| crystal | symmetry | system | method | calculated band gap [eV] |
|---|---|---|---|---|
| AtCaF | #129 | - | HSE06+D3 | 3.95 |
| Li3MoO3F3 | R3 | at 3 GPa | DD-r2SCANH | 7.56 |